cubic In$_{2}$O$_{3}$ (space group Ia-3) in which Ga replaces 3.12% of the In atoms (9.5×10²⁰ cm⁻³), ordered array of neutral impurities, 6 nearest-neighbor O, pure host's r2SCAN lattice, local symmetry -3, spin-orbit coupling neglected | LAK on r2SCAN geometries (remark: not checked against measurements; another form is close in energy, and other methods may prefer it) | shift of the valence band maximum on doping, referenced to the host atomic cores 0.015 eV | band-unfolding weight of the VBM state 98 % | Ga share of the VB edge 0.2 % | change in CBM energy due to doping, with the host atom cores as reference -0.016 eV | unfolded spectral weight of the conduction band minimum 100 % | Ga contribution to the conduction band minimum 1.7 %
ion-pair production in the gas phase (e + RuI(CO)$_{2}$ → Ru(CO)$_{2}$⁺ + I⁻ + e) | ωB97M-V//ωB97X-D3(BJ) (remark: not checked against measurements) | 0 K thermochemical limit for the reaction 7.10 eV